bare Mo(110) slab, bis(cyclopentadienyl)ruthenium adsorbed, 1.12 nm² of surface per supercell by RPBE//r2SCAN+rVV10 (remark: not checked against measurements; crowded by its periodic images; the adsorbed molecule has a nearly broken bond) -> energy of molecular adsorption, with negative values meaning bound -1.14 eV
the gas-phase dissociation ReOCl3 → ReOCl2 + Cl by r2SCAN-D4//ωB97X-D3(BJ) (remark: not checked against measurements) -> bond dissociation energy at 0 K 3.33 eV
bare W(110) slab, HfCl4 adsorbed on a full inhibitor layer of trimethoxy(phenyl)silane (bound by SiPh(OMe)3 → SiC9H13O3* + ½ H2; 1.3 per nm²), 10 Pa gas pressure, 1.48 nm² cell by transition-state theory on r2SCAN+rVV10 (remark: not checked against measurements; the inhibitors move aside, over an unknown barrier; with estimated vibrations) -> log10 of the equilibrium fractional coverage by the intact molecule at 250 °C, ignoring reactions 0.0
gas-phase reaction SeH(NiPr2) → SeH(NHiPr) + propene by transition-state theory on ωB97M(2)//PBE0-D3(BJ) (remark: not checked against measurements) -> log10 of the HPL rate constant k∞ in s⁻¹ at 200 °C -16.5, log10 of the HPL rate constant k∞ in s⁻¹ at 300 °C -11.2, log10 of the HPL rate constant k∞ in s⁻¹ at 400 °C -7.5